| formula | space group | method | phonon free energy F_ph(50 K) [meV atom⁻¹] | phonon free energy F_ph(100 K) [meV atom⁻¹] | phonon free energy F_ph(200 K) [meV atom⁻¹] | phonon free energy F_ph(298 K) [meV atom⁻¹] | phonon free energy F_ph(600 K) [meV atom⁻¹] | phonon free energy F_ph(1000 K) [meV atom⁻¹] |
|---|---|---|---|---|---|---|---|---|
| orthorhombic CsCoCl₃·2H₂O | Pcca, #54 | r2SCAN+U | 137 | 133 | 119 | 97 | -3 | -182 |
| Na3TlBr6 | P21/c | r2SCAN+rVV10 | 17 | 8 | -23 | -66 | -243 | -538 |
| Cu3Au-type Pt₃Cr | - | r2SCAN | 25 | 21 | -1 | -35 | -181 | -434 |
| monoclinic Rb₆Si₂O₇ | P2₁/c, #14 | r2SCAN | 56 | 52 | 34 | 7 | -112 | -325 |
| cuprite Cu₂O | - | r2SCAN | 50 | 44 | 24 | -4 | -131 | -355 |
| 4H-AlN | - | r2SCAN | 99 | 99 | 96 | 88 | 36 | -84 |
| triclinic RhCoF₆ | P1̄, #2 | r2SCAN+U | 56 | 55 | 44 | 25 | -71 | -256 |
| cubic In₅AgS₈ | F4̄3m, #216 | r2SCAN | 34 | 30 | 10 | -19 | -152 | -387 |
| triclinic S₄I₂O₁₅ | P1, #1 | r2SCAN+rVV10 | 91 | 89 | 78 | 61 | -23 | -185 |
| monoclinic AlCa₂GeP | P2₁/m, #11 | r2SCAN | 36 | 32 | 16 | -11 | -136 | -360 |
| tetragonal Pd₂₁Mn₁₁ | P4/mmm, #123 | r2SCAN | 27 | 23 | 3 | -28 | -168 | -413 |
| gillespite-type CrBaSi₄O₁₀ | - | r2SCAN+U | 90 | 88 | 79 | 64 | -16 | -172 |